Computed values

Calculations on TiAl2 [Immm] with DFT (r2SCAN) yield a mass density of 3.50 g cm⁻³, a formation energy with respect to competing phases of 270 meV atom⁻¹, an E_coh per atom of 4.16 eV per atom and a DOS at EF of 0.83 per eV per atom. Measurements on TiAl2 (I41/amd) find a density of 3.512 g/cm³ (X-ray density).

With r2SCAN+rVV10, we obtain for Rb3SbTe4 [Pnma] a formation energy from the elements of -0.81 eV per atom.

Calculations on a dilute O solute in ScHfN2 [R-3m] with DFT (r2SCAN) yield a solution energy of O on the N site of -5.13 eV, a solution energy of O on the N site at saturation of 0.66 eV and a misfit volume of substitutional oxygen on the nitrogen sublattice of -0.2 Å^3.

Calculations on KBe4P3 [Cmcm] with DFT (r2SCAN) yield an average volume per atom of 14.7 Å³ per atom.

Calculations on Mn2FeNi4Cd4 [P4/mmm] with DFT (r2SCAN) yield a mean surface energy of the equilibrium morphology of 0.93 J/m^2, a relative area of the most exposed facet family in the Wulff construction of 53 %, a flatness of the Wulff polyhedron of 1, a sphericity (Wulff construction) of 0.91 and a formation energy of a 5-nanometer particle of 0.245 eV per atom.

With hybrid DFT (HSE06), we obtain for Bi2Hf5Ti17O48 [P1] an average volume per atom of 10.9 Å³ per atom.

With DFT (r2SCAN), we obtain for Hf2Ta4Rh7Sb6As [P1] a mass density of 10.66 g cm⁻³, a formation energy with respect to competing phases of 13 meV atom⁻¹ and an E_coh per atom of 5.74 eV per atom.

Calculations on KTlGa2S4 [C2/c] with hybrid DFT (HSE06) yield a calculated minimum direct energy gap of 3.45 eV and a calculated Eg (with SOC) of 3.25 eV.

With DFT (r2SCAN), we obtain for K2InIO6 [Fm-3m] a magnetic moment of 0.00 Bohr magnetons per atom.

Calculations on the (0001) facet of Cr2Ta2O11 [R-3m] (no spin) with r2SCAN+rVV10 yield a VBM depth below vacuum of 8.71 eV.

With DFT (r2SCAN), we obtain for NaGaSi2O6 clinopyroxene a mass density of 3.89 g cm⁻³, a formation energy with respect to competing phases of -20 meV atom⁻¹ and an E_coh per atom of 5.72 eV per atom.

With DFT (r2SCAN), we obtain for the (0001) surface of Rb2BaAu4 [R-3m] a work function of 2.06 eV.

Calculations on the (100) facet of CaBiMn2GaO8 [P21/m] with r2SCAN+rVV10 yield a VBM depth below vacuum of 4.76 eV.

Calculations on the (001) surface of La2PbBi [I41/amd] with RPBE (remark: on the La side of (001), next to La and Pb) yield an activation barrier Ea for dissociating gaseous N2 on the surface, calculated with the RPBE functional of 1.14 eV and a dissociative chemisorption energy of N2 with fragments on neighbouring sites at the RPBE level of -0.97 eV.

Calculations on La4ThSe4S4 [I-4] with r2SCAN+rVV10 yield an average volume per atom of 26.4 Å³ per atom.

Calculations on Mg23HgN16 [P1] with r2SCANh yield a calculated minimum direct energy gap of 2.40 eV, a calculated Eg (with SOC) of 2.39 eV, a mass density of 3.31 g cm⁻³ and a formation energy with respect to competing phases of 49 meV atom⁻¹.

Calculations on Sc3SiS2 [Immm] with DFT (r2SCAN) yield a formation energy from the elements of -1.70 eV per atom.

With DFT (r2SCAN), we obtain for the (110) facet of Ba3BiN [Pm-3m] (remark: may be polar) a surface energy σ of 0.89 J/m^2.

Calculations on MgGeP2 (magnesium germanium diphosphide) [Pna21] with DFT (r2SCAN) yield a calculated electronic band gap of 1.70 eV. When MgGeP2 (sphalerite, F-43m) is measured, the band gap is 2.0 eV.

Calculations on W2MoGaSi5 [C2] with DFT (r2SCAN) yield a bulk modulus B0 of 222 GPa.

With r2SCAN+rVV10, we obtain for the (1-10) facet of Bi14PdBr16 [P-1] a surface energy σ of 0.17 J/m^2.

Calculations on the (12-1) facet of LiSr2Mg2AlN4 [P21/m] with DFT (r2SCAN) yield a surface energy σ of 0.86 J/m^2.

With hybrid DFT (HSE06), we obtain for Ca3HfSnO7 [Pmc21] a calculated electronic band gap of 4.42 eV.

Calculations on CeHfO4 [I41/a] with DFT (r2SCAN) yield a magnetic moment of 0.00 Bohr magnetons per atom.